{"compound": "Zn2STe", "space_group": "R3m", "system": "neutral sulfur interstitial, 28-atom cell", "method": "HSE06@PBE", "calculated widest DOS gap near the Fermi level EF [eV]": 1.504, "calculated occupied-unoccupied gap [eV]": 1.504, "observed": "undoped ZnS0.5Te0.5 (alloy): band gap 2.36 eV"}
{"compound": "TiHfCN", "space_group": "I-4m2", "system": "neutral vacant nitrogen site (next to 4 Hf and 2 Ti), 32-atom cell, from the pure elements", "method": "AM05", "remark": "doubtful: it includes the strain energy of another functional's geometry", "formation enthalpy [eV]": 3.81}
{"compound": "GeSiO4 (110) surface", "space_group": "C222_1", "system": "5.1 Å film", "method": "MACE-MPA-0 (machine-learned potential)", "γ_surf [J/m^2]": 0.55}
{"compound": "Al5GaN4AsP", "space_group": "P3", "method": "PET-OMat-S (machine-learned potential)", "bulk modulus B0 [GPa]": 125}
{"compound": "MgZnTe2", "space_group": "Pmn21", "system": "(100) surface, 4.5 Å film", "method": "PBE", "calculated bandgap energy [eV]": 2.84}
{"compound": "Si3C2Ge (100) surface", "space_group": "I-4m2", "system": "9.8 Å film", "method": "PBE", "nearest-neighbor distance averaged over all atoms [Å]": 1.965, "film thickness (nucleus to nucleus) [Å]": 9.602, "separation of the closest pair of atoms [Å]": 1.816}
{"compound": "1T-Sc2CCl2", "system": "2D slab, 2 layers", "method": "r2SCAN", "calculated bandgap energy [eV]": 1.15}
{"compound": "NbP (110) surface", "space_group": "I4_1md", "system": "5.9 Å film", "method": "PBEsol", "E_vac − EF [eV]": 3.87}
{"compound": "Pb3GeSn2 (010) surface", "space_group": "Imm2", "system": "13.9 Å film", "method": "MACE-MPA-0 (machine-learned potential)", "γ_surf [J/m^2]": 0.39}
{"compound": "B1 InN", "system": "neutral vacant indium site, 32-atom cell, N-rich", "method": "PBE+D3(BJ)", "remark": "doubtful: it includes the strain energy of another functional's geometry", "formation enthalpy [eV]": 4.46}
{"compound": "Cd2SSe", "space_group": "P4/mmm", "system": "neutral sulfur-on-selenium antisite defect, 32-atom cell", "method": "PBE+D3", "calculated occupied-unoccupied gap [eV]": 0.000}
{"compound": "Al2AsP (11-20) surface", "space_group": "P3m1", "system": "5.9 Å film", "method": "PBE", "CBM depth below vacuum [eV]": 4.46}
{"compound": "PtNi3Si4", "space_group": "Pm", "system": "Au substituting for Ni (site 2 of 3), 16.7% Au", "method": "LAK", "average DOS within approximately ±0.4 eV of the Fermi level [states/eV per atom]": 0.289}
{"compound": "SnHgS2", "space_group": "R3m", "system": "2D slab, 1 layer", "method": "LDA", "calculated bandgap energy [eV]": 0.00}
{"compound": "Zn5S4Se", "space_group": "Imm2", "system": "(100) surface, 3.8 Å film", "method": "LDA", "CBM depth below vacuum [eV]": 3.31}
{"compound": "Ga10P8SbAs", "space_group": "Pm", "method": "PBE", "heat of formation [eV atom⁻¹]": -0.36}